First-principles data

Q: What does GGA-PBEsol give for Pd replacing Al (site 2 of 2) in D022 titanium trialuminide (space group I4/mmm, No. 139) (1 out of 27)?
A: The N(E) within ~0.4 eV of EF is 0.542 states/eV per atom.

Q: What does OFR2 give for tetragonal stannous oxide?
A: The N(E) within ~0.4 eV of EF is 0.051 states/eV per atom.

Q: What does rev-vdW-DF2 give for orthorhombic Cu₂CaO₃ (space group Pmmn, No. 59)?
A: The N(E) within ~0.4 eV of EF is 0.280 states/eV per atom.

Task: estimate the r²SCAN+SOC result for Pb substituting for Ag (site 2 of 4) in AgAl (space group Fmm2) (1 in 12).
Answer: N(E) within ~0.4 eV of EF 0.352 states/eV per atom

Task: estimate the BEEF-vdW result for orthorhombic Ir₅TaHf₂ (space group Pbam, No. 55).
Answer: N(E) within ~0.4 eV of EF 0.476 states/eV per atom

Q: What does DFT-LDA give for Ag2CuAl2 (space group R-3m)?
A: The N(E) within ~0.4 eV of EF is 0.307 states/eV per atom.

Task: estimate the GGA-PBEsol result for orthorhombic SnHg₂SiAs₄ (space group Fmm2, No. 42).
Answer: N(E) within ~0.4 eV of EF 0.197 states/eV per atom

Task: estimate the r²SCAN result for Sr replacing Y in trigonal Al₃AuY₃Ge₂ (space group P31m, No. 157) (1 out of 9).
Answer: N(E) within ~0.4 eV of EF 0.406 states/eV per atom

Task: estimate the TASK result for trigonal In₃Ag₅ (space group P3m1, No. 156).
Answer: N(E) within ~0.4 eV of EF 0.295 states/eV per atom

Task: estimate the DFT-LDA result for triclinic Mo₂AsS₂ (space group P1̄, No. 2).
Answer: N(E) within ~0.4 eV of EF 0.384 states/eV per atom

Task: estimate the HSEsol result for Pb replacing Ta in monoclinic Fe₉Ta₂Sc (space group C2/m, No. 12) (1 out of 6).
Answer: N(E) within ~0.4 eV of EF 0.405 states/eV per atom, near-EF spin polarization -3.24 %, total magnetic moment per cell 59.4 μB and largest on-site spin moment 2.848 μB

Q: What does rev-vdW-DF2 give for Pb substituting for Ge (site 2 of 3) in Y2CuNi3Ge4 (space group P-4m2) (1 in 12)?
A: The N(E) within ~0.4 eV of EF is 0.470 states/eV per atom.

Task: estimate the HSEsol result for Au substituting for Cu (site 1 of 3) in Ca3Cu4 (space group R-3) (1 in 16).
Answer: N(E) within ~0.4 eV of EF 0.368 states/eV per atom

Q: What does HSE give for Ge replacing Bi in rhombohedral Bi₂YLa (space group R3̄m, No. 166) (1 out of 14)?
A: The N(E) within ~0.4 eV of EF is 0.182 states/eV per atom.

Task: estimate the SOGGA result for tetragonal Al₂AgCo (space group I4̄m2, No. 119).
Answer: N(E) within ~0.4 eV of EF 0.490 states/eV per atom

Q: What does HSE give for the neutral Au vacancy (next to 8 Au and 2 Cu) in triclinic CuAu₁₁Sr (space group P1̄, No. 2) (26 atoms per supercell)?
A: The N(E) within ~0.4 eV of EF is 0.220 states/eV per atom.

Task: estimate the r²SCAN result for ScZr9Al2 (space group P4/mmm).
Answer: N(E) within ~0.4 eV of EF 1.031 states/eV per atom

Task: estimate the BEEF-vdW result for the neutral Nb vacancy in orthorhombic NiNbSi (space group Imma, No. 74) (36 atoms per supercell).
Answer: N(E) within ~0.4 eV of EF 0.675 states/eV per atom

Q: What does OFR2 give for the neutral Pt vacancy (site 3 of 4) in tetragonal Pt₉RuMg₂ (space group P4/mmm, No. 123) (24 atoms per supercell)?
A: The N(E) within ~0.4 eV of EF is 0.965 states/eV per atom.

Q: What does r²SCAN give for Al replacing Co in CsCl-type cobalt monosilicide (space group Pm3̄m, No. 221) (1 out of 16)?
A: The N(E) within ~0.4 eV of EF is 0.530 states/eV per atom, the near-EF spin polarization is -54.69 %, the total magnetic moment per cell is 10.98 μB and the largest on-site spin moment is 0.975 μB.

Task: estimate the HSE result for Y substituting for Nb in A15 Nb3Sn (space group Pm-3n) (1 in 24).
Answer: N(E) within ~0.4 eV of EF 0.822 states/eV per atom

Q: What does HSE give for the neutral Pt vacancy (site 1 of 4) in tetragonal GaPt₇Ca₂P₃ (space group I4̄m2, No. 119) (26 atoms per supercell)?
A: The N(E) within ~0.4 eV of EF is 0.264 states/eV per atom.

Q: What does r²SCAN+rVV10 give for Cd replacing Ca in orthorhombic Al₄Ni₂ScCa (space group Amm2, No. 38) (1 out of 4)?
A: The N(E) within ~0.4 eV of EF is 0.440 states/eV per atom.

Q: What does GGA-PBEsol give for monoclinic Rh₇Ba₃B₂ (space group C2/m, No. 12)?
A: The N(E) within ~0.4 eV of EF is 0.855 states/eV per atom.